Crystal; Symmetry; System; Theory; Remark; Result
aqueous reaction Si(CH₃)(OH)₂-OSiH₃ + H2O (Si–O cleavage, low-k organosilicate cluster model); -; neat H₂O, 6 added explicit H₂O, direct route other than the lowest-lying one located, no intermediate adduct; ωB97M-V/C-PCM//B3LYP-D4; this method missed its lab check; activation free energy at 25 °C (largest rise from the reactants or any earlier minimum) 113.4 kJ/mol
initially bare Pd(111), after adsorbing 7.6 O per nm²; -; reaction H2O(g) → O(surface) + H2(g), 0.79 nm² cell; rev-vdW-DF2//r2SCAN+rVV10; "r2SCAN+rVV10 missed its lab check; a rebuilt layer, which a real surface needn't reach; its electronic state is in doubt; r2SCAN+rVV10's magnetism here may be an artefact"; mean energy of reaction for building up this coverage from zero 1.36 eV
ditantalum carbide; #164; interstitial oxygen (Oᵢ) diffusion, easiest diffusion direction, lying in (001); r2SCAN + harmonic transition-state theory; "not checked against measurements; one saddle of the network is mostly a move of host atoms, with an assumed prefactor"; "common logarithm of the diffusion constant in m² s⁻¹ at 100 °C -30.6; common logarithm of the diffusion constant in m² s⁻¹ at 400 °C -19.8; common logarithm of the diffusion constant in m² s⁻¹ at 800 °C -14.8; activation energy for diffusion from the Arrhenius slope at 400 °C 1.80 eV; log10 of the diffusion pre-exponential factor D0 (m²/s) at 400 °C -6.4"
diamond cubic elemental silicon; #227; carbon–platinum defect pair (Cᵢ–Pt_{Si}), overall spin moment 0 μB when the defect charge is 0, 1 μB when it is -1, metastable arrangement when it is -1; HISS; "the same atoms are lower as another defect; the spin is unsure; this method missed its lab check"; "acceptor level (0/-) above Ev 0.93 eV; acceptor level (0/-) below Ec 0.49 eV"
AlH(CH₃)₂ adsorbed on the CH₂CHCH₂-precovered (3.0 nm⁻²), Al/Rh-terminated RhAl(110) surface; -; supercell area of 1.01 nm²; rev-vdW-DF2; "this method missed its lab check on clean surfaces; a bond is so stretched that an adsorbate may be little more than its pieces"; change in E_ads with respect to the pristine surface (positive = less strongly bound) 0.04 eV
ZrSiO4; I41/amd; N on O's site next to N on O's site, charge -1, spin 1/2, about C1 symmetry, nucleus: Zr with 2 N at 2.04 to 2.26 Å and 6 O at 2.17 to 2.38 Å, 2.26 Å from the atom with the most spin; HSE06; "this charge is never the stable one; the isotropic part is numerically unsure by about 3 MHz; the isotropic part lacks core polarization"; a_iso(⁹¹Zr) 10.3 MHz
rutile GeO2; P42/mnm; Sc on Ge's site, in the growth that favours it most, with chemical potentials relative to the elements of -8.15 eV for Sc and -3.25 eV for Ge; r2SCAN with HSE06 band edges + a polaron self-interaction correction; not checked against measurements; formation energy at the VBM for charge state 0 2.70 eV
yttrium aluminum garnet (Y₃Al₅O₁₂); -; iron substitutional on aluminum (Fe_{Al}), 24d Wyckoff site with 4 oxygen neighbors, average site–O distance 1.77 Å; HSE06; -; "r_min(Fe–O), charge state q = +2 1.69 Å; Fe dopant offset from the lattice site at q = +2 0.00 Å; r_min(Fe–O), charge state q = +1 1.76 Å; Fe dopant offset from the lattice site at q = +1 0.01 Å; r_min(Fe–O), charge state q = 0 1.86 Å; Fe dopant offset from the lattice site at q = 0 0.00 Å"
α-quartz silicon(IV) oxide; -; zirconium–arsenic defect pair (Zr_{Si}–As_{Si}), spin state with total moment 1 μB for defect charge 0 and 0 μB for defect charge -1; r²SCAN; "one charge is never the lowest (negative U); such barriers missed their lab check, and real ones can be far lower"; "classical barrier for electron capture at charge state 0 (configuration-coordinate diagram) 0.47 eV; Marcus electron-capture barrier, q = 0 0.56 eV; Marcus barrier for hole capture in charge state -1 0.16 eV"
cubic diamond (carbon); -; beryllium–boron defect pair (Be_{C}–B_{C}), q = 0, S = 1/2, approximate Cs symmetry; PBEsol on HSE06 geometries; probably depends on the cell's size; "N↑ − N↓ summed over all B atoms 0.01 electrons; N↑ − N↓ summed over all Be atoms 0.07 electrons; N↑ − N↓ summed over all C atoms 0.92 electrons"
wurtzite Al₀.₇₅Sc₀.₂₅N co-doped with Ca (4.17% of cation sites) and Hf (4.17% of cation sites); -; fully relaxed, one Al₃₂Sc₁₂Hf₂Ca₂N₄₈ SQS, lowest unconstrained polarization switching pathway found for 48 f.u.; PBEsol; not checked against measurements; activation barrier for ferroelectric switching 59.1 meV per formula unit
non-crystalline TiSi₂O₆; -; reaction Si-O + H2O → Si-OH + H-O of one molecule with one Si-O bond, one representative 1.61 Å Si–O bond in a 139° Si–O–Ti linkage, with 4 O ligands on the attacked Si and 1 Si and 1 Ti on the leaving O; r2SCAN on r2SCAN+rVV10 geometries; "barely checked against measurements; a learned potential made the glass; other bonds change too; probably about 0.2 eV too low, to judge by coupled cluster on molecules; the search is unsure in glasses with a metal; the attacked bond doesn't fully break; a higher saddle may lie on the way; counted from a lower form of the glass"; E(TS) − E(free molecule) − E(empty glass) 1.02 eV